Simulation summary

* MgPt₂In (Fm-3m): HSE calculated VBM–CBM gap 0.00 eV
* Lu₂PbI₂ (R-3m), -2.25% (0001) biaxial strain, out-of-plane dimension fixed: r²SCAN (remark: doubtful: the gap is so narrow that the bands may be crossed or inverted) calculated VBM–CBM gap 0.04 eV
* GaAs (I4mm): HISS calculated VBM–CBM gap 0.00 eV [lab value: GaAs (zincblende, F-43m): band gap 1.42 eV (298 K)]
* MgAuAgIn (F-43m): GGA-PBEsol calculated VBM–CBM gap 0.00 eV
* AlInF₄ (C2/c): HSE03+SOC calculated VBM–CBM gap 3.18 eV
* CsRbCaCl₄ (I4mm): HSE calculated VBM–CBM gap 6.31 eV
* InAl₂N₃ (Cmc2₁): GGA-PBEsol calculated VBM–CBM gap 2.25 eV
* Fr₄Au₄Se₃S (Imm2): HSE calculated VBM–CBM gap 2.48 eV
* CaAl₂Se₄ (Cccm): TPSS calculated VBM–CBM gap 3.20 eV
* Rb₂Sb₂STeSe₂ (P1): HSE calculated VBM–CBM gap 1.98 eV
* MgHgSn₂As₄ (I-4): MGGAC calculated VBM–CBM gap 0.95 eV
* Zn₆SeO₅ (P31m): HSE calculated VBM–CBM gap 2.25 eV
* CuCoS₂ (P2₁/m): HSE (remark: doubtful) calculated VBM–CBM gap 1.34 eV
* BaAg₂Sn₂ (I4/mmm), (100) biaxial strain, ε = +0.75%: HSE calculated VBM–CBM gap 0.00 eV
* Ga₃AlN₂As₂ (Cm): r²SCAN calculated VBM–CBM gap 0.00 eV
* Ge3S2Se4 (P-3m1): HSE06+D3(BJ) calculated VBM–CBM gap 0.43 eV